Calculated properties

r2SCAN+rVV10//rev-vdW-DF2 gives the reaction NH3* + Br* → NH2* + HBr* on Al/Sc-terminated Al3Sc(111) (remark: not checked against measurements) a Δ_rE for separately adsorbed species of 1.52 eV.
HSE06 on r2SCAN+rVV10 geometries predicts that the nonpolar orthorhombic Pbcn polymorph of Hf0.5Zr0.5O2 (in-plane cell vectors of the polar phase's (001) plane scaled by -2% biaxial strain, own orientation of lowest energy, one special quasi-random Hf16Zr16O64 cell) (remark: not checked against measurements) has a film energy relative to the polar orthorhombic phase (Pca2_1) film of -18.9 meV per formula unit.